DFT results

DFT-r2SCAN gives an In atom (bonded to 6 O; 2.71 Å from the defect) at interstitial H (charge -1; as a hydroxyl; nearest metals Zn at 2.4 Å, Zn at 2.7 Å, In at 2.7 Å, In at 2.7 Å and In at 2.8 Å) in amorphous multicomponent oxide with In, Ga and Zn cations in a mole ratio of 1:3:6 (remark: not checked against measurements; a learned potential made the glass; metals trap two of the electrons, and in HSE06 such forms are almost never as stable as charge +1; includes a lasting rearrangement of the glass; without the cell's charged background, about 0.2 eV higher per unit of positive charge; with the core hole its sign may differ) an In 1s binding energy shift without final-state effects, relative to the In average in the defect-free film of -0.39 eV and an initial-state In 1s core-level shift (CLS) from the same atom's binding energy in the pristine structure of -0.07 eV.
DFT-r2SCAN gives an In atom (bonded to 6 O; 3.82 Å from the defect) at an O vacancy holding two H (charge 0; as two H on metals; the missing O was bonded to 2 In, 1 Ga and 1 Zn; nearest metals In at 2.1 Å, In at 2.1 Å, Ga at 2.3 Å, Zn at 2.8 Å and Ga at 3.3 Å) in amorphous multicomponent oxide with In, Ga and Zn cations in a mole ratio of 3:1:2 (remark: not checked against measurements; a learned potential made the glass; includes a lasting rearrangement of the glass; with the core hole its sign may differ) an In 1s binding energy shift without final-state effects, relative to the In average in the defect-free film of -0.42 eV and an initial-state In 1s core-level shift (CLS) from the same atom's binding energy in the pristine structure of 0.02 eV.
DFT-r2SCAN gives an In atom (bonded to 6 O; to 5 O without the defect; 2.81 Å from the defect) at interstitial H (charge +1; as a hydroxyl; nearest metals Zn at 2.4 Å, Ga at 2.5 Å, Ga at 2.6 Å, In at 2.8 Å and In at 3.0 Å) in reduced-density amorphous InGaZnO4 (ρ = 4.75 g cm⁻³) (remark: not checked against measurements; a learned potential made the glass; includes a lasting rearrangement of the glass; without the cell's charged background, about 0.2 eV higher per unit of positive charge; with the core hole its sign may differ) an In 1s binding energy shift without final-state effects, relative to the In average in the defect-free film of 0.72 eV and an initial-state In 1s core-level shift (CLS) from the same atom's binding energy in the pristine structure of 0.46 eV.
DFT-r2SCAN predicts that an In atom (bonded to 6 O; 2.04 Å from the defect) at an O vacancy (charge +2; the missing O was bonded to 1 In and 3 Ga; nearest metals In at 2.0 Å, Ga at 2.3 Å, Ga at 2.5 Å, Ga at 2.6 Å and Ga at 2.9 Å) in amorphous oxide of In and Ga in the atomic ratio 1:1 (remark: not checked against measurements; a learned potential made the glass; without the cell's charged background, about 0.2 eV higher per unit of positive charge; with the core hole its sign may differ) has an In 1s binding energy shift without final-state effects, relative to the In average in the defect-free film of 0.08 eV and an initial-state In 1s core-level shift (CLS) from the same atom's binding energy in the pristine structure of -0.09 eV.